{"compound": "In₄AlPSb₄", "space_group": "R3m", "method": "r²SCAN+SOC", "formation energy per atom [eV atom⁻¹]": -0.24}